Task: estimate the r2SCAN+rVV10 result for HfCl4 adsorbed on a full inhibitor layer of 1,2,4-triazole (bound by triazole + OH* → C2H2N3* + H2O; 4.2 per nm²), less one molecule per cell, on amorphous HfO2 with 6.7 OH per nm² (1.19 nm² cell) (remark: one patch of a glass that a learned potential made; the adsorbed precursor has a lower state, perhaps behind a barrier).
Answer: d(Hf_mol···N_inh), shortest 2.35 Å, vertical distance of the precursor's Hf above the undisturbed layer's highest heavy atom 1.4 Å and adsorbate net charge from Bader analysis -0.07 e

Q: What does r2SCAN+rVV10 give for HfCl4 adsorbed on a full inhibitor layer of aniline (bound by aniline → C6H6N* + ½ H2; 3.4 per nm²) on bare WC(0001) with W termination (0.88 nm² cell) (remark: the layer has a lower form)?
A: The d(Hf_mol···N_inh), shortest is 2.42 Å, the vertical distance of the precursor's Hf above the undisturbed layer's highest heavy atom is 2.0 Å and the adsorbate net charge from Bader analysis is -0.09 e.